Calculated properties

Task: estimate the RS-DDH result for H₂AlCl₅ (P1, no. 1).
Answer: calculated smallest valence-to-conduction band gap at the same k-point 9.030 eV